{"compound": "CoPt5", "system": "(110) film, about 8 Å thick ({100} on the underlying cubic axes), with Fe for the outermost Co", "method": "DFT-PBEsol", "near-Fermi-level density of states (DOS, window half-width ≈ 0.2 eV) [states/eV per atom]": 1.355, "spin polarisation of the electronic states near the Fermi level [%]": -10.37, "maximum local spin moment [Bohr magnetons]": 3.185}
{"compound": "hexagonal intermetallic ZrAuCu(112̄0) surface", "space_group": "P6̄m2", "system": "6.7 Å thick film", "method": "r²SCAN+SOC", "near-Fermi-level density of states (DOS, window half-width ≈ 0.2 eV) [states/eV per atom]": 0.997}
{"compound": "tetragonal intermetallic HfZrMo(100) surface", "space_group": "I4mm", "system": "5.0 Å thick film", "method": "DFT-HSE06", "near-Fermi-level density of states (DOS, window half-width ≈ 0.2 eV) [states/eV per atom]": 0.965}
{"compound": "monoclinic intermetallic Sr₂Ga₂Al", "space_group": "C2/m", "method": "DFT-r2SCAN", "near-Fermi-level density of states (DOS, window half-width ≈ 0.2 eV) [states/eV per atom]": 0.497}